Relaxed structures from a DFT study of CCHCHCHO adsorbed on Pt(111)

They can include metastable forms and reference structures, such as a clean host or a free molecule. Learned potentials proposed many of the starting structures, and made any amorphous part.

A slab (C4H3OPt76), relaxed in rev-vdW-DF2 with the first 38 atoms held:
84
Lattice="12.1874 0 0 -6.0937 10.5546 0 0 0 25" pbc="T T F"
Pt 0 0 6
Pt 4.811 0.555 6
Pt 9.622 1.111 6
Pt 2.245 1.667 6
Pt 7.056 2.222 6
Pt -0.321 2.777 6
Pt 4.49 3.333 6
Pt 9.301 3.889 6
Pt 1.924 4.444 6
Pt 6.735 5 6
Pt -0.641 5.555 6
Pt 4.169 6.111 6
Pt -3.207 6.666 6
Pt 1.604 7.222 6
Pt 6.414 7.777 6
Pt -0.962 8.333 6
Pt 3.849 8.888 6
Pt -3.528 9.444 6
Pt 1.283 9.999 6
Pt 3.207 0.37 8.283
Pt 8.018 0.926 8.283
Pt 0.641 1.481 8.283
Pt 5.452 2.037 8.283
Pt 10.263 2.592 8.283
Pt 2.886 3.148 8.283
Pt 7.697 3.703 8.283
Pt 0.321 4.259 8.283
Pt 5.132 4.814 8.283
Pt -2.245 5.37 8.283
Pt 2.566 5.925 8.283
Pt 7.377 6.481 8.283
Pt 0 7.036 8.283
Pt 4.811 7.592 8.283
Pt -2.566 8.147 8.283
Pt 2.245 8.703 8.283
Pt -5.132 9.258 8.283
Pt -0.321 9.814 8.283
Pt 4.49 10.369 8.283
Pt 1.611 0.203 10.535
Pt 11.222 1.305 10.536
Pt 1.269 2.966 10.533
Pt 0.947 5.731 10.53
Pt -1.606 6.856 10.532
Pt -4.164 7.972 10.535
Pt 0.643 8.521 10.524
Pt 5.451 9.087 10.53
Pt -1.919 9.651 10.531
Pt 2.883 10.184 10.533
Pt 6.423 0.752 10.55
Pt 3.863 1.894 10.59
Pt 8.662 2.418 10.56
Pt 6.101 3.513 10.571
Pt -1.325 4.071 10.589
Pt 3.546 4.625 10.586
Pt 8.342 5.178 10.561
Pt 5.782 6.3 10.57
Pt 3.224 7.384 10.568
Pt 0.016 0.047 12.839
Pt 4.81 0.537 12.835
Pt 9.666 1.084 12.827
Pt 2.247 1.69 12.84
Pt 1.878 4.456 12.809
Pt 6.647 5.178 12.82
Pt -0.664 5.573 12.844
Pt -3.195 6.727 12.819
Pt 1.565 7.225 12.819
Pt 6.419 7.897 12.828
Pt -0.966 8.341 12.825
Pt 3.848 8.936 12.84
Pt -3.52 9.492 12.831
Pt 1.284 9.957 12.833
Pt 7.082 2.104 12.873
Pt -0.318 2.791 12.85
Pt 4.1 6.207 12.912
Pt 4.51 3.334 12.992
Pt 9.348 3.91 13.032
C 7.615 3.661 13.962
C 6.679 4.34 14.8
C 5.334 3.698 14.977
O 4.096 5.773 15.043
C 4.184 4.521 15.273
H 5.334 2.712 15.46
H 6.999 5.092 15.532
H 3.332 4.032 15.785

A slab (C4H3OPt76), relaxed in rev-vdW-DF2 with the first 38 atoms held:
84
Lattice="12.1874 0 0 -6.0937 10.5546 0 0 0 25" pbc="T T F"
Pt 0 0 6
Pt 4.811 0.555 6
Pt 9.622 1.111 6
Pt 2.245 1.667 6
Pt 7.056 2.222 6
Pt -0.321 2.777 6
Pt 4.49 3.333 6
Pt 9.301 3.889 6
Pt 1.924 4.444 6
Pt 6.735 5 6
Pt -0.641 5.555 6
Pt 4.169 6.111 6
Pt -3.207 6.666 6
Pt 1.604 7.222 6
Pt 6.414 7.777 6
Pt -0.962 8.333 6
Pt 3.849 8.888 6
Pt -3.528 9.444 6
Pt 1.283 9.999 6
Pt 3.207 0.37 8.283
Pt 8.018 0.926 8.283
Pt 0.641 1.481 8.283
Pt 5.452 2.037 8.283
Pt 10.263 2.592 8.283
Pt 2.886 3.148 8.283
Pt 7.697 3.703 8.283
Pt 0.321 4.259 8.283
Pt 5.132 4.814 8.283
Pt -2.245 5.37 8.283
Pt 2.566 5.925 8.283
Pt 7.377 6.481 8.283
Pt 0 7.036 8.283
Pt 4.811 7.592 8.283
Pt -2.566 8.147 8.283
Pt 2.245 8.703 8.283
Pt -5.132 9.258 8.283
Pt -0.321 9.814 8.283
Pt 4.49 10.369 8.283
Pt 1.625 0.187 10.543
Pt 6.424 0.742 10.53
Pt 8.656 2.407 10.538
Pt 8.332 5.157 10.526
Pt 5.768 6.281 10.525
Pt -1.603 6.838 10.516
Pt 3.221 7.403 10.534
Pt -4.171 7.938 10.518
Pt 0.653 8.518 10.526
Pt -1.907 9.624 10.524
Pt 2.907 10.19 10.532
Pt 11.254 1.322 10.585
Pt 3.832 1.847 10.609
Pt 1.291 2.944 10.588
Pt 6.057 3.494 10.58
Pt -1.26 4.046 10.599
Pt 3.531 4.601 10.566
Pt 0.979 5.73 10.559
Pt 5.477 9.104 10.577
Pt 4.92 0.474 12.838
Pt 9.633 1.109 12.813
Pt 1.845 4.609 12.837
Pt 6.745 4.984 12.839
Pt -0.696 5.656 12.841
Pt 4.193 6.134 12.818
Pt -3.207 6.62 12.831
Pt 1.611 7.308 12.838
Pt 6.437 7.699 12.834
Pt -0.938 8.328 12.837
Pt 3.838 8.881 12.837
Pt -3.473 9.319 12.777
Pt 1.322 10.013 12.837
Pt 6.107 10.407 12.834
Pt 2.355 1.495 12.901
Pt 7.088 2.205 12.854
Pt 9.255 3.902 12.857
Pt -0.385 2.904 12.988
Pt 4.6 3.34 13.029
C 2.863 3.11 13.917
O 0.897 0.851 14.577
C 1.952 3.732 14.824
C 0.112 1.89 14.888
C 0.576 3.238 15.013
H -0.825 1.622 15.398
H -0.072 3.897 15.598
H 2.317 4.457 15.558

A slab (C4H3OPt76), relaxed in rev-vdW-DF2 with the first 38 atoms held:
84
Lattice="12.1874 0 0 -6.0937 10.5546 0 0 0 25" pbc="T T F"
Pt 0 0 6
Pt 4.811 0.555 6
Pt 9.622 1.111 6
Pt 2.245 1.667 6
Pt 7.056 2.222 6
Pt -0.321 2.777 6
Pt 4.49 3.333 6
Pt 9.301 3.889 6
Pt 1.924 4.444 6
Pt 6.735 5 6
Pt -0.641 5.555 6
Pt 4.169 6.111 6
Pt -3.207 6.666 6
Pt 1.604 7.222 6
Pt 6.414 7.777 6
Pt -0.962 8.333 6
Pt 3.849 8.888 6
Pt -3.528 9.444 6
Pt 1.283 9.999 6
Pt 3.207 0.37 8.283
Pt 8.018 0.926 8.283
Pt 0.641 1.481 8.283
Pt 5.452 2.037 8.283
Pt 10.263 2.592 8.283
Pt 2.886 3.148 8.283
Pt 7.697 3.703 8.283
Pt 0.321 4.259 8.283
Pt 5.132 4.814 8.283
Pt -2.245 5.37 8.283
Pt 2.566 5.925 8.283
Pt 7.377 6.481 8.283
Pt 0 7.036 8.283
Pt 4.811 7.592 8.283
Pt -2.566 8.147 8.283
Pt 2.245 8.703 8.283
Pt -5.132 9.258 8.283
Pt -0.321 9.814 8.283
Pt 4.49 10.369 8.283
Pt 1.603 0.181 10.533
Pt 11.222 1.295 10.532
Pt 3.853 1.854 10.531
Pt 1.277 2.961 10.536
Pt 3.534 4.623 10.536
Pt 0.957 5.73 10.528
Pt -1.607 6.84 10.536
Pt 3.217 7.396 10.534
Pt -4.173 7.949 10.536
Pt 0.642 8.514 10.526
Pt 5.455 9.06 10.534
Pt -1.92 9.624 10.527
Pt 2.893 10.181 10.531
Pt 6.431 0.764 10.579
Pt 8.635 2.403 10.623
Pt 6.116 3.492 10.623
Pt -1.307 4.059 10.558
Pt 8.333 5.167 10.567
Pt 5.785 6.263 10.557
Pt 0.012 0 12.833
Pt 4.772 0.531 12.794
Pt 9.674 1.054 12.831
Pt 2.239 1.659 12.828
Pt -0.293 2.763 12.84
Pt 4.424 3.33 12.833
Pt 1.921 4.45 12.836
Pt -0.604 5.57 12.832
Pt 4.151 6.119 12.843
Pt -3.177 6.717 12.821
Pt 1.614 7.202 12.824
Pt 6.41 7.809 12.837
Pt -0.95 8.338 12.827
Pt 3.855 8.872 12.838
Pt -3.544 9.448 12.828
Pt 1.304 9.945 12.794
Pt 9.422 3.916 12.92
Pt 6.68 5.103 12.923
Pt 7.038 2.169 13.118
C 7.754 3.825 14.02
O 6.702 1.328 15.101
C 7.871 4.03 15.424
H 8.287 5.003 15.708
C 6.971 1.871 16.209
C 7.526 3.153 16.43
H 6.734 1.255 17.094
H 7.681 3.448 17.468

A slab (C4H3OPt76), relaxed in rev-vdW-DF2 with the first 38 atoms held:
84
Lattice="12.1874 0 0 -6.0937 10.5546 0 0 0 25" pbc="T T F"
Pt 0 0 6
Pt 4.811 0.555 6
Pt 9.622 1.111 6
Pt 2.245 1.667 6
Pt 7.056 2.222 6
Pt -0.321 2.777 6
Pt 4.49 3.333 6
Pt 9.301 3.889 6
Pt 1.924 4.444 6
Pt 6.735 5 6
Pt -0.641 5.555 6
Pt 4.169 6.111 6
Pt -3.207 6.666 6
Pt 1.604 7.222 6
Pt 6.414 7.777 6
Pt -0.962 8.333 6
Pt 3.849 8.888 6
Pt -3.528 9.444 6
Pt 1.283 9.999 6
Pt 3.207 0.37 8.283
Pt 8.018 0.926 8.283
Pt 0.641 1.481 8.283
Pt 5.452 2.037 8.283
Pt 10.263 2.592 8.283
Pt 2.886 3.148 8.283
Pt 7.697 3.703 8.283
Pt 0.321 4.259 8.283
Pt 5.132 4.814 8.283
Pt -2.245 5.37 8.283
Pt 2.566 5.925 8.283
Pt 7.377 6.481 8.283
Pt 0 7.036 8.283
Pt 4.811 7.592 8.283
Pt -2.566 8.147 8.283
Pt 2.245 8.703 8.283
Pt -5.132 9.258 8.283
Pt -0.321 9.814 8.283
Pt 4.49 10.369 8.283
Pt 6.408 0.74 10.536
Pt 8.644 2.408 10.536
Pt 8.326 5.178 10.528
Pt 5.768 6.297 10.536
Pt -1.603 6.839 10.526
Pt 3.205 7.403 10.539
Pt -4.171 7.967 10.535
Pt 0.64 8.508 10.537
Pt 5.456 9.083 10.531
Pt -1.925 9.625 10.537
Pt 2.885 10.183 10.527
Pt 1.619 0.206 10.563
Pt 11.238 1.313 10.569
Pt 3.844 1.856 10.564
Pt 1.288 2.962 10.585
Pt 6.06 3.514 10.567
Pt -1.267 4.054 10.579
Pt 3.525 4.62 10.565
Pt 0.976 5.721 10.563
Pt 4.838 0.511 12.832
Pt 9.593 1.108 12.81
Pt 7.04 2.228 12.841
Pt 9.264 3.904 12.82
Pt 6.719 5.006 12.836
Pt -0.663 5.605 12.832
Pt 4.19 6.174 12.83
Pt -3.213 6.659 12.823
Pt 1.601 7.271 12.842
Pt 6.42 7.777 12.831
Pt -0.965 8.334 12.837
Pt 3.842 8.917 12.829
Pt -3.523 9.414 12.836
Pt 1.282 10.014 12.832
Pt 6.095 10.521 12.826
Pt 2.234 1.58 12.938
Pt -0.333 2.789 12.917
Pt 1.888 4.561 12.922
Pt 4.509 3.337 12.962
C 2.802 3.154 14.032
O -0.448 2.679 15.035
C 2.693 3.296 15.449
H 3.63 3.594 15.938
C 0.25 2.794 16.074
C 1.622 3.11 16.299
H -0.33 2.643 17.006
H 1.843 3.238 17.361

A slab (C4H3OPt76), relaxed in rev-vdW-DF2 with the first 38 atoms held:
84
Lattice="12.1874 0 0 -6.0937 10.5546 0 0 0 25" pbc="T T F"
Pt 0 0 6
Pt 4.811 0.555 6
Pt 9.622 1.111 6
Pt 2.245 1.667 6
Pt 7.056 2.222 6
Pt -0.321 2.777 6
Pt 4.49 3.333 6
Pt 9.301 3.889 6
Pt 1.924 4.444 6
Pt 6.735 5 6
Pt -0.641 5.555 6
Pt 4.169 6.111 6
Pt -3.207 6.666 6
Pt 1.604 7.222 6
Pt 6.414 7.777 6
Pt -0.962 8.333 6
Pt 3.849 8.888 6
Pt -3.528 9.444 6
Pt 1.283 9.999 6
Pt 3.207 0.37 8.283
Pt 8.018 0.926 8.283
Pt 0.641 1.481 8.283
Pt 5.452 2.037 8.283
Pt 10.263 2.592 8.283
Pt 2.886 3.148 8.283
Pt 7.697 3.703 8.283
Pt 0.321 4.259 8.283
Pt 5.132 4.814 8.283
Pt -2.245 5.37 8.283
Pt 2.566 5.925 8.283
Pt 7.377 6.481 8.283
Pt 0 7.036 8.283
Pt 4.811 7.592 8.283
Pt -2.566 8.147 8.283
Pt 2.245 8.703 8.283
Pt -5.132 9.258 8.283
Pt -0.321 9.814 8.283
Pt 4.49 10.369 8.283
Pt 1.624 0.179 10.54
Pt 11.239 1.278 10.524
Pt 1.295 2.951 10.535
Pt -1.288 4.056 10.523
Pt 3.526 4.617 10.539
Pt 0.959 5.726 10.527
Pt -1.613 6.839 10.524
Pt 3.218 7.394 10.529
Pt -4.153 7.96 10.539
Pt 5.471 9.055 10.535
Pt 6.419 0.726 10.561
Pt 3.875 1.841 10.584
Pt 8.655 2.379 10.555
Pt 6.091 3.522 10.558
Pt 8.312 5.167 10.58
Pt 5.79 6.271 10.575
Pt 0.652 8.514 10.553
Pt -1.899 9.659 10.593
Pt 2.881 10.162 10.573
Pt 9.727 1.08 12.834
Pt 2.228 1.659 12.839
Pt 7.199 2.161 12.813
Pt -0.294 2.767 12.833
Pt 9.373 3.883 12.83
Pt 1.895 4.454 12.841
Pt -0.644 5.541 12.824
Pt 4.151 6.146 12.829
Pt -3.211 6.644 12.842
Pt 1.608 7.184 12.82
Pt 6.436 7.761 12.843
Pt -0.968 8.27 12.801
Pt 3.908 8.866 12.834
Pt -3.525 9.421 12.84
Pt -6.054 10.542 12.833
Pt 4.396 3.371 12.88
Pt 1.347 9.935 12.9
Pt 4.813 0.535 13.005
Pt 6.758 5.013 13.073
C 6.005 3.434 14.009
C 6.393 2.325 14.822
C 5.393 1.223 14.985
O 0.946 10.012 15.013
C -0.248 10.43 15.226
H 4.448 1.499 15.47
H 7.213 2.402 15.547
H -0.962 9.729 15.699
